First-principles data

Task: estimate the r2SCAN+U result for rhombohedral NaFe3Al6Si6O30B3F in No. 160.
Answer: Pugh ratio (K/G) 1.55, longitudinal sound velocity vL 8.54 km s⁻¹, transverse speed of sound 5.02 km s⁻¹, mean sound velocity vm 5.57 km s⁻¹, Debye temperature 758 K and minimum lattice thermal conductivity 2.2 W/(m·K)